{"formula": "aqueous conversion of [VO(C6H4O2)(H2O)3] (distorted octahedral, doublet, ligand bound by 2 phenolic O) to [VO(C6H4O2)(H2O)2] (square pyramidal, doublet, ligand bound by 2 phenolic O)", "case": "balanced by liquid water; ligand, in any protonation state: catecholate", "xc": "ωB97M-V/SMD//B3LYP-D4 with no outer waters", "remark": "not checked against measurements", "standard Gibbs energy change at 25 °C [kJ/mol]": -4.2}
{"formula": "aqueous conversion of [Sn(C2H3O2)2(H2O)2] (distorted seesaw, singlet, ligand bound by 2 carboxyl O) to [Sn(C2H3O2)2(H2O)] (seesaw, singlet, ligand bound by 3 carboxyl O)", "case": "balanced by liquid water; ligand, in any protonation state: acetate", "xc": "ωB97M-V/SMD//B3LYP-D4 with no outer waters", "remark": "not checked against measurements", "standard Gibbs energy change at 25 °C [kJ/mol]": -11.0}
{"formula": "the aqueous conversion of [FeI2(H2O)4]⁺ (octahedral, sextet) to [FeI2(H2O)3]⁺ (trigonal bipyramidal, sextet)", "case": "balanced by liquid water", "xc": "LC-ωPBE-D3(BJ)/SMD//B3LYP-D4 with no outer waters", "remark": "not checked against measurements", "standard Gibbs energy change at 25 °C [kJ/mol]": 13.4}
{"formula": "the aqueous conversion of [Sc(NO3)(OH)(H2O)4]⁺ (distorted pentagonal bipyramidal, singlet, ligand bound by 2 O) to [Sc(NO3)(OH)(H2O)3]⁺ (octahedral, singlet, ligand bound by 2 O)", "case": "balanced by liquid water; ligand, in any protonation state: nitrate", "xc": "r2SCAN-D4/SMD//B3LYP-D4 with no outer waters", "remark": "not checked against measurements", "standard Gibbs energy change at 25 °C [kJ/mol]": 23.0}
{"formula": "aqueous conversion of [WO3(C2H4O2)(H2O)]²⁻ (distorted octahedral, singlet, ligand bound by 2 alcohol O) to [WO3(C2H4O2)]²⁻ (trigonal bipyramidal, singlet, ligand bound by 2 alcohol O)", "case": "balanced by liquid water; ligand, in any protonation state: ethylene glycol", "xc": "r2SCAN-D4/SMD//B3LYP-D4 with no outer waters", "remark": "not checked against measurements", "standard Gibbs energy change at 25 °C [kJ/mol]": -11.8}
{"formula": "aqueous conversion of [In(C3H4N2)2(OH)(H2O)3]²⁺ (octahedral, singlet, ligand bound by 2 ring N, protonated at ring N ×2) to [In(C3H4N2)2(OH)(H2O)4]²⁺ (pentagonal bipyramidal, singlet, ligand bound by 2 ring N, protonated at ring N ×2)", "case": "balanced by liquid water; ligand, in any protonation state: imidazole", "xc": "r2SCAN-D4/SMD//B3LYP-D4 with no outer waters", "remark": "not checked against measurements", "standard Gibbs energy change at 25 °C [kJ/mol]": 23.0}
{"formula": "the aqueous conversion of [Ce(C2H6O7P2)(H2O)7]²⁺ (tricapped trigonal prismatic, singlet, ligand bound by 2 phosphoryl O, protonated at alcohol O and phosphoryl O ×2) to [Ce(C2H7O7P2)(OH)(H2O)6]²⁺ (tricapped trigonal prismatic, singlet, ligand bound by 2 phosphoryl O, protonated at alcohol O and phosphoryl O ×3)", "case": "balanced by liquid water; ligand, in any protonation state: 1-hydroxyethane-1,1-diphosphonate", "xc": "ωB97M-V/SMD//B3LYP-D4 with 12 explicit outer waters and a learned potential's vibrations", "remark": "not checked against measurements; unsure by about 10 kJ/mol", "standard Gibbs energy change at 25 °C [kJ/mol]": 28.0}
{"formula": "the aqueous conversion of [Ge(C4H5O5)(OH)3] (tetrahedral, singlet, ligand bound by 1 alcohol O, protonated at carboxyl O ×2) to [Ge(C4H4O5)(OH)2(H2O)] (trigonal bipyramidal, singlet, ligand bound by 1 alcohol O and 1 carboxyl O, protonated at carboxyl O)", "case": "balanced by liquid water; ligand, in any protonation state: L-malate", "xc": "r2SCAN-D4/SMD//B3LYP-D4 with no outer waters", "remark": "not checked against measurements", "standard Gibbs energy change at 25 °C [kJ/mol]": -10.2}
{"formula": "the aqueous conversion of [Hf(C6H5O3)(OH)3(H2O)] (distorted octahedral, singlet, ligand bound by 1 carbonyl O and 1 phenolic O) to [Hf(C6H5O3)(OH)3(H2O)2] (pentagonal bipyramidal, singlet, ligand bound by 1 carbonyl O and 1 phenolic O)", "case": "balanced by liquid water; ligand, in any protonation state: maltolate", "xc": "ωB97M-V/SMD//B3LYP-D4 with no outer waters", "remark": "not checked against measurements", "standard Gibbs energy change at 25 °C [kJ/mol]": 25.0}
{"formula": "aqueous conversion of [Ce(C2O4)3(H2O)2]³⁻ (distorted dodecahedral, doublet, ligand bound by 6 carboxyl O) to [Ce(C2O4)3(H2O)]³⁻ (capped octahedral, doublet, ligand bound by 6 carboxyl O)", "case": "balanced by liquid water; ligand, in any protonation state: oxalate", "xc": "ωB97M-V/SMD//B3LYP-D4 with no outer waters", "remark": "not checked against measurements", "standard Gibbs energy change at 25 °C [kJ/mol]": 8.6}
{"formula": "aqueous conversion of [Ca(H2SiO4)(H2O)6] (capped octahedral, singlet, ligand bound by 1 O, protonated at O ×2) to [Ca(H3SiO4)(OH)(H2O)6] (dodecahedral, singlet, ligand bound by 1 O, protonated at O ×3)", "case": "balanced by liquid water; ligand, in any protonation state: silicate", "xc": "LC-ωPBE-D3(BJ)/SMD//B3LYP-D4 with no outer waters", "remark": "not checked against measurements", "standard Gibbs energy change at 25 °C [kJ/mol]": 10.1}
{"formula": "aqueous conversion of [VO(C2H4NO2)(H2O)3]⁺ (distorted octahedral, doublet, ligand bound by 1 amine N and 1 carboxyl O) to [VO(C2H5NO2)(OH)(H2O)3]⁺ (octahedral, doublet, ligand bound by 1 carboxyl O, protonated at amine N)", "case": "balanced by liquid water; ligand, in any protonation state: glycinate", "xc": "LC-ωPBE-D3(BJ)/SMD//B3LYP-D4 with no outer waters", "remark": "not checked against measurements", "standard Gibbs energy change at 25 °C [kJ/mol]": 28.3}
{"formula": "the aqueous conversion of [Te(C4H3O6)(OH)4]⁻ (octahedral, singlet, ligand bound by 2 alcohol O, protonated at carboxyl O) to [TeO(C4H4O6)(OH)3]⁻ (octahedral, singlet, ligand bound by 2 alcohol O, protonated at carboxyl O ×2)", "case": "balanced by liquid water; ligand, in any protonation state: L-tartrate", "xc": "ωB97M-V/SMD//B3LYP-D4 with no outer waters", "remark": "not checked against measurements", "standard Gibbs energy change at 25 °C [kJ/mol]": 7.6}